DFT results

1. indium gallium oxide (amorphous, 1 In per 5 Ga), In atom (neighbours O at 2.08, 2.10, 2.18 and 2.20 Å; H at 1.76 Å; nearest metal Ga at 2.98 Å; 1.76 Å from the defect) at interstitial H (charge -1; as H on metal; nearest metals In at 1.8 Å, Ga at 2.5 Å, Ga at 2.7 Å, Ga at 2.9 Å and Ga at 3.0 Å): LAK on r2SCAN geometries (remark: such values missed their lab check, which had only other elements; a learned potential made the glass; usually not the lowest form at this charge; the sign means little, as η is near 1) ¹¹⁵In nuclear quadrupole coupling constant (C_Q) 404 MHz, EFG asymmetry parameter η 0.97
2. amorphous InGaZnO_x (In/Ga/Zn molar ratio 2/1/2), In atom (bonded to 6 O; 3.85 Å from the defect) at an O vacancy holding one H (charge +1; as H on metal; the missing O was bonded to 1 In, 1 Ga and 1 Zn; nearest metals Ga at 1.9 Å, Zn at 2.2 Å, Zn at 2.7 Å, In at 3.0 Å and Ga at 3.7 Å): HSE06 on r2SCAN geometries (remark: such values missed their lab check, which had only other elements; a learned potential made the glass; the sign means little, as η is near 1) ¹¹⁵In nuclear quadrupole coupling constant (C_Q) -164 MHz
3. amorphous In-Ga-Zn oxide (In:Ga:Zn = 10:1:1), In atom (bonded to 5 O; 2.89 Å from the defect) at interstitial H (charge +1; as a hydroxyl; nearest metals Zn at 2.5 Å, In at 2.8 Å, In at 2.9 Å, In at 2.9 Å and In at 3.0 Å): LAK on r2SCAN geometries (remark: such values missed their lab check, which had only other elements; a learned potential made the glass) ¹¹⁵In nuclear quadrupole coupling constant (C_Q) 279 MHz
4. amorphous InGaZnO_x (In/Ga/Zn molar ratio 3/1/1), In atom (bonded to 5 O at 2.06 to 2.17 Å), quenched structure 5, no defects: LAK on r2SCAN geometries (remark: such values missed their lab check, which had only other elements; a learned potential made the glass; the sign means little, as η is near 1) ¹¹⁵In nuclear quadrupole coupling constant (C_Q) -178 MHz
5. amorphous In-Ga-Zn oxide (In:Ga:Zn = 5:1:6), In atom (bonded to 6 O; 2.81 Å from the defect) at interstitial H (charge -1; as H on metal; nearest metals In at 1.8 Å, In at 1.9 Å, In at 2.8 Å, Ga at 3.1 Å and In at 3.5 Å): LAK on r2SCAN geometries (remark: such values missed their lab check, which had only other elements; a learned potential made the glass; usually not the lowest form at this charge; includes a lasting rearrangement of the glass) ¹¹⁵In nuclear quadrupole coupling constant (C_Q) -111 MHz
6. indium zinc oxide (amorphous, 1 In per 3 Zn), In atom (bonded to 5 O; 3.84 Å from the defect) at interstitial H (charge +1; as a hydroxyl; nearest metals Zn at 2.4 Å, In at 2.5 Å, Zn at 2.5 Å, In at 2.6 Å and Zn at 3.0 Å): r2SCAN (remark: such values missed their lab check, which had only other elements; a learned potential made the glass) ¹¹⁵In nuclear quadrupole coupling constant (C_Q) -234 MHz, EFG asymmetry parameter η 0.70
7. amorphous InGaZnO_x (In/Ga/Zn molar ratio 3/2/1), In atom (bonded to 5 O at 2.07 to 2.29 Å), quenched structure 4, no defects: r2SCAN with semicore states (remark: such values missed their lab check, which had only other elements; a learned potential made the glass) ¹¹⁵In nuclear quadrupole coupling constant (C_Q) 171 MHz
8. a-In2O3, In atom (bonded to 5 O; to 4 O without the defect; 2.54 Å from the defect) at interstitial H (charge -1; as a hydroxyl; nearest metals In at 2.5 Å, In at 2.6 Å, In at 2.8 Å, In at 2.9 Å and In at 3.0 Å): r2SCAN (remark: such values missed their lab check, which had only other elements; a learned potential made the glass; it may ionize in a larger cell; metals trap two of the electrons, and in HSE06 such forms are almost never as stable as charge +1; includes a lasting rearrangement of the glass) ¹¹⁵In nuclear quadrupole coupling constant (C_Q) -253 MHz, EFG asymmetry parameter η 0.73